Computed values

| Crystal | Space group | Method | Net magnetic moment [μB per atom] |
|---|---|---|---|
| CoNiPd<sub>2</sub> | P-1, triclinic | r²SCAN | 0.87 |